| compound | theory | shortest interfacial C–Rh bond, adsorbate C to surface Rh [Å] | longest C-C bond length in the adsorbate [Å] |
|---|---|---|---|
| c-C(CHCH₂)CHCHCHCH/Rh(100) | rev-vdW-DF2 | 2.11 | 1.48 |